Computed values

Formula; Symmetry; Functional; Remark; Magnetic moment per atom [μB/atom]
ZrHg2; I4/mmm; r²SCAN; -; 0.00
SnV6O12; R-3; r²SCAN; the magnetic order is undecided; 0.53
Pd3Al; Pm-3m; r²SCAN; -; 0.00
PdAl8Si7O28; P1; r²SCAN; -; 0.09
TaTe2; P-6m2; rev-vdW-DF2; -; 0.00
Lu4InN3; P6_3/mmc; r²SCAN; -; 0.00
Ag2TiTe3; C2/m; r2SCAN+rVV10; -; 0.00
Tl2CdTe2; Ibam; r²SCAN; -; 0.00